DFT results

PBEsol ΔSCF on r2SCAN+rVV10 geometries run on Ir(111), with a quarter layer of O in fcc hollows (2×2), surface Ir atom (bonded to 9 Ir, and to O of the adsorbate; 1.2 Å below the adsorbate-free surface's top heavy atom) beside intact adsorbed SiMe3(OH), coverage 0.98 per nm² (remark: its lab check passed, but had no case like this) finished: BE(Ir 4f7/2) relative to the Fermi edge with single-line experimental calibration = 60.47 eV, Ir 4f7/2 core-level shift with respect to the substrate line = -0.33 eV